{"compound": "RbNbO3", "space_group": "Pm", "system": "on the lattice of KNbO3", "method": "GW (G0W0@PBE)", "calculated bandgap energy [eV]": 3.1}
{"compound": "GeTiO4", "space_group": "No. 4", "system": "on the lattice of GeSiO4", "method": "PBE", "calculated bandgap energy [eV]": 4.0}